According to DFT-r2SCAN, CaFeO2Cl (C2/m) has a largest local magnetic moment (spin contribution) of 4.089 μ_B. At the AM05 level, AuAg (Pmma) shows an atomic volume of 17.1 Å³/atom. At the DFT-PBEsol level, substitutional Pt on the Ni site (next to 4 Al, 4 Ni, 2 Ru and 4 Ti) in Ti2Ru3Ni2Al3 (P4mm) (1 in 8) shows a mean density of states in a window of roughly ±0.4 eV centred on E_F of 0.405 states/eV per atom. Measurements on Rh (fcc, Fm-3m) find a work function of 4.98 eV (298 K). According to DFT-r2SCAN, the (001) surface of Rh (Fm-3m) (17.0 Å film) has a work function φ of 5.11 eV. At the DFT-PBEsol level, Pb2SeTe (I41/amd) shows an atomic volume of 30.8 Å³/atom. At the OFR2 level, I substituting for Cl in AmOCl (P4/nmm) (1 in 8) (remark: doubtful) shows a mean density of states in a window of roughly ±0.4 eV centred on E_F of 1.327 states/eV per atom and a DOS spin polarization near E_F of 100 %. At the vdW-DF level, Rh5CoAl4(110) surface (P4/mmm) (4.2 Å film) shows a work function φ of 4.65 eV. According to DFT-HSE06, ScZr4In5(101) surface (P4/mmm) (9.3 Å film) has a mean density of states in a window of roughly ±0.2 eV centred on E_F of 0.468 states/eV per atom. At the DFT-r2SCAN level, WIr2Ga(110) surface (P4/mmm) (10.0 Å film) shows a surface energy per unit area of 2.66 J/m2. At the DFT (LDA) level, SnSi8C(010) surface (Cm) (3.7 Å film) (remark: doubtful: it includes the strain energy of another functional's geometry) shows a surface energy per unit area of 1.11 J/m2. At the DFT-HSE06 level, a (110)-cut slab of Co2Pt2NiAl (about 8 Å thick) shows a mean density of states in a window of roughly ±0.2 eV centred on E_F of 0.280 states/eV per atom, a DOS spin polarization near E_F of -17.78 % and a largest local magnetic moment (spin contribution) of 2.522 μ_B. According to DFT-PBEsol, WIrRh(010) surface (P21/m) (10.8 Å film) has a surface energy per unit area of 2.91 J/m2. According to DFT-r2SCAN, substitutional Ir on the Si site in chalcopyrite ZnSiP2 (I-42d) (1 in 10) has a net magnetic moment of the simulation cell (spin only) of 1 μ_B and a largest local magnetic moment (spin contribution) of 0.286 μ_B. At the HSE12s level, Rb5H3Cl2(010) surface (C2/m) (8.7 Å film) (remark: doubtful: the cells may differ in a second way, such as a distortion that only some of them made, so their differences needn't come from the stated change) shows a calculated E_g of 3.51 eV. According to DFT-HSE06, a neutral missing Bi atom (next to 3 Al and 1 Ga) in GaAlBi2 (R3m) (28-atom cell) has a mean density of states in a window of roughly ±0.4 eV centred on E_F of 0.316 states/eV per atom. According to DFT-PBEsol, a (10-10)-cut slab of La3Pt2NiSn3 (about 13 Å thick (on the ordered crystal's own axes)) has a lattice parameter a of 4.077 Å, a unit-cell parameter b of 7.588 Å, an average nearest-neighbor distance of 2.843 Å and a vertical distance between the top and bottom atoms of 11.63 Å. At the DFT-PBEsol level, LiCa5Zn5Sn (Imm2) (remark: doubtful: the cell and its end members may not have kept one structure) shows a formation energy referenced to the Immm phases of Ca6Zn5Sn and Li6Zn5Sn of 23.65 meV atom⁻¹. According to DFT-PBEsol, a neutral missing Au atom (site 1 of 3) in Mg4Au5Al (P4/mmm) (40-atom cell, from the pure elements) has a formation energy of 1.23 eV. At the DFT-HSE06 level, TaW2 (P63/mmc) shows a calculated E_g of 0.00 eV. According to DFT-r2SCAN, a neutral missing Zr atom in a sheet of ZrI2 (36-atom cell) has a conduction band minimum below the vacuum level of 3.81 eV. At the DFT-r2SCAN level, Ti3MoIr (Cmcm) shows a mean density of states in a window of roughly ±0.2 eV centred on E_F of 0.989 states/eV per atom. According to DFT-r2SCAN, Se substituting for S in Ag2In2STe3 (C2) (1 in 4) has a calculated largest E_g near the Fermi energy of 0.570 eV and a calculated gap between the highest occupied and lowest unoccupied levels of 0.570 eV. According to vdW-DF, Y2Ag2ZrTiS8 (C2/m) (remark: doubtful: it includes the strain energy of another functional's geometry) has a formation energy of -1.58 eV atom⁻¹. At the DFT-r2SCAN level, the (11-20) surface of MgCd3S2Se2 (R3m) (4.2 Å film) shows an ionisation energy of 6.25 eV.